Computed values

| compound | space group | functional | calculated band-gap energy [eV] |
|---|---|---|---|
| CdZnTe₂ | P4̄m2 | GW (G0W0 from HSE06) | 2.2 |
| Bi2WO6 | Aea2 | HSE06 | 3.5 |